First-principles data

## rhombohedral ordered ZnAl0.5In1.5O4 (R-3m)
AM05 results
remark: doubtful: it includes the strain energy of another functional's geometry
energy of mixing from ZnAl2O4 and ZnIn2O4 in the Fd-3m structure: 46.16 meV/atom